Within PBEsol, Si: silicon with 1 C, 2 O and 2 H added, structure 7d32e2 is found to have an energy relative to the initial configuration of -0.35 eV.